First-principles data

At the DFT-PBEsol level, FeSi-type RuSi (space group P213) (remark: without LO-TO splitting) shows a highest zone-center phonon frequency of 446 cm-1. At the DFT (r2SCAN) level, B2 CuPd (+2% uniaxial strain along [110], other dimensions held) (remark: without LO-TO splitting) shows a highest zone-center phonon frequency of 214 cm-1.